First-principles data

CrMo2VO6 (space group R3, rhombohedral), neutral Mo self-interstitial, cell size N_atoms = 40; r²SCAN-L (remark: doubtful: the moment doesn't fit the electron count, so bands are partly filled on this k-mesh); computed ε(lowest unoccupied) − ε(highest occupied): 0.000 eV
CuSrF4 (space group I4/mcm, tetragonal), Cr replacing Cu, 1 in every 4 substituted; HSE06; computed ε(lowest unoccupied) − ε(highest occupied): 2.327 eV; M_tot per cell: 7 μ_B; maximum atom-resolved spin moment: 3.706 μ_B
triclinic WCuO4, Fe replacing Cu, 1 in every 4 substituted; HISS (remark: not the ground state); computed ε(lowest unoccupied) − ε(highest occupied): 2.386 eV; M_tot per cell: 7 μ_B; maximum atom-resolved spin moment: 3.560 μ_B
rock-salt SnTe, Cd replacing Sn, 1 in every 16 substituted; r²SCAN; computed ε(lowest unoccupied) − ε(highest occupied): 0.000 eV
SnGeSi8 (space group P1, triclinic), neutral Si self-interstitial, cell size N_atoms = 30; HSE06; computed ε(lowest unoccupied) − ε(highest occupied): 0.000 eV
SnSi2Ge3 (space group P6_3mc, hexagonal), neutral Ge vacancy (next to 4 Si), cell size N_atoms = 36; r²SCAN; computed ε(lowest unoccupied) − ε(highest occupied): 0.000 eV
Sn4Pb2S3Se3 (space group P3m1, trigonal); HSE06; computed ε(lowest unoccupied) − ε(highest occupied): 0.091 eV
PtBa (space group P6_3/mmc, hexagonal), Al replacing Pt, dopant: Al, 6.25%; HSE06; computed ε(lowest unoccupied) − ε(highest occupied): 0.000 eV
V2MgO5 (space group Cmcm, orthorhombic), Cd replacing vanadium, dopant: Cd, 12.5%; DD-RSH-CAM; computed ε(lowest unoccupied) − ε(highest occupied): 3.762 eV; M_tot per cell: 5 μ_B; maximum atom-resolved spin moment: 0.825 μ_B
AlCa2GeAs (space group P-1, triclinic), Si replacing As, 1 in every 6 substituted; HSE06; computed ε(lowest unoccupied) − ε(highest occupied): 0.000 eV
SnPb2Se2Te (space group P3m1, trigonal); GGA-PBEsol; computed ε(lowest unoccupied) − ε(highest occupied): 0.174 eV
Al4GaSc3N8 (space group Cm, monoclinic), neutral N vacancy (site 2 of 8), cell size N_atoms = 32; GGA-PBEsol; computed ε(lowest unoccupied) − ε(highest occupied): 0.000 eV
In6PAs4Sb (space group P3m1, trigonal); r²SCAN+D3(BJ)-ATM; computed ε(lowest unoccupied) − ε(highest occupied): 0.000 eV
CdRaSbF (space group P4/nmm, tetragonal), Se replacing Sb, 1 in every 8 substituted; rMS-RPBEl; computed ε(lowest unoccupied) − ε(highest occupied): 0.000 eV
wolframite NbInO4, Pd replacing In, 1 in every 4 substituted; GGA-PBEsol; computed ε(lowest unoccupied) − ε(highest occupied): 0.000 eV
AlIn5P5Sb (space group P3m1, trigonal), neutral Al vacancy, cell size N_atoms = 48; LDA (remark: doubtful: the moment doesn't fit the electron count, so bands are partly filled on this k-mesh); computed ε(lowest unoccupied) − ε(highest occupied): 0.000 eV